Computed values

When ZrS in P4/nmm (+1.5% biaxial strain parallel to (110)) is calculated with PET-MAD-S 1.6 (machine-learned potential), the strain energy is 4.902 meV atom⁻¹ and the avg. in-plane stress (+ = tension) is 2.656 GPa. When Mn6ZnSnN2 in P4/mmm is calculated with DFT (r2SCAN), the D(E) averaged from about 0.2 eV below to about 0.2 eV above E$_F$ is 0.480 states/eV per atom, the spin polarization near E$_F$ is -47.10 % and the largest single-site spin moment (m$_{max}$) is 3.504 μB. We ran DFT (r2SCAN) on Sc$_3$SbIn$_2$F$_{14}$ in Imm2 (remark: doubtful) and found that its effective mass of electrons is 3.97 m0. We ran r²SCAN+D3(BJ) on Ag$_2$TeCl$_6$ in R$\bar{3}$ (-0.5% biaxial strain parallel to (11$\bar{2}$0)) and found that its volume per atom is 24.8 A^3/atom. When CoAlNO in Pmc2$_1$ is calculated with MACE-MPA-0 (machine-learned potential) (remark: not the ground state), the G$_H$ is 42.82 GPa, the Hill Young's modulus E$_H$ is 115.0 GPa, the VRH Poisson's ratio is 0.343, the longitudinal sound velocity v$_l$ (polycrystalline) is 6.531 km/s, the transverse wave speed c$_T$ in a polycrystalline solid is 3.191 km/s and the elastic Debye temperature θ$_D$ is 473.6 K. We ran DFT (r2SCAN) on Hf$_3$TaC$_2$N$_2$ in R$\bar{3}$m and found that its volume per atom is 11.6 A^3/atom. We ran DFT-PBEsol on SrMnAgP in P4/nmm and found that its ΔH$_f$ is -0.58 eV/atom. We ran DFT (r2SCAN) on CaMnAlIn$_2$ in P4/mmm (remark: not the ground state; doubtful) and found that its lowest zone-centre optic mode frequency (negative when imaginary) is 46.87 1/cm. We ran DFT (r2SCAN) on MnPt3 in P4/mmm (+2.4% biaxial strain in the (001) plane, other dimensions held) (remark: doubtful) and found that its strain energy is 24.69 meV atom⁻¹. We ran hybrid DFT (HSE06) on OsTlBr$_6$ in R$\bar{3}$m (-0.75% axial strain in the [11$\bar{2}$0] direction) and found that its largest single-site spin moment (m$_{max}$) is 2.118 μB. When TaSn$_3$Se$_8$ in P$\bar{3}$m1 is calculated with OFR2 (remark: doubtful: it includes the strain energy of another functional's geometry), the ΔH$_f$ is -0.48 eV/atom. When VPtS$_3$Se in P3m1 (AFM, alternating (0001) planes) is calculated with HSE06+D3(BJ), the net magnetization is 0.00 μB/atom.